First-principles data

[PBEsol] HfNb₂Pd₁₅Si₃ (No. 65), uniaxial [010] strain of +1.6%: average volume per atom = 15.2 Å³ per atom
[AM05] Zr2Si3Ge (Amm2), on the lattice of W2Si3Ge: density of electronic states g(E) within roughly 0.2 eV on either side of the Fermi level = 0.522 states/eV per atom
[HSE06] Ir2CoNiSi2 (P3m1): density of electronic states g(E) within roughly 0.4 eV on either side of the Fermi level = 0.379 states/eV per atom
[PET-OMAD-S+D3(BJ) (machine-learned potential)] C8H8I4 (P21/c), +3% uniaxial strain along [010]: average volume per atom = 13.8 Å³ per atom